Calculated properties

crystal; theory; valence band discontinuity ΔEv (positive if higher in InSe) [eV]; conduction band discontinuity ΔEc (positive if higher in InSe) [eV]
InSe(0001) [P6_3/mmc]/Al2O3(0001) [R-3c] heterojunction; r2SCAN+rVV10 with HSE06 band edges; 1.59; -5.48